First-principles data

1. Ni-Ag compound NiAg₈ (I4/mmm), applied [001]–[100] shear of +2.25%: PET-OMat-S (machine-learned potential) strain energy E_s 1.036 meV atom⁻¹, shear stress 0.877 GPa
2. 33R-SiC (R3m), (10-10) in-plane biaxial strain of +1.2%: Vashishta (force field) strain energy E_s 4.121 meV atom⁻¹, ⟨σ_∥⟩ (tension positive) 5.157 GPa